First-principles data

Crystal & Case & Theory & Remark & ⁶⁷Zn quadrupole coupling constant (C_Q) [MHz] & EFG asymmetry parameter η \\
\hline
non-crystalline InGaZnO$_4$ & Zn atom (bonded to 4 O; 2.88 Å from the defect) at interstitial H (charge -1; as H on metal; nearest metals Ga at 1.6 Å, Zn at 1.8 Å, Zn at 2.9 Å, Zn at 3.2 Å and Zn at 3.3 Å) & r²SCAN & such values missed their lab check; a learned potential made the glass; the structure isn't a minimum in HSE06; usually not the lowest form at this charge & -31.9 & 0.74 \\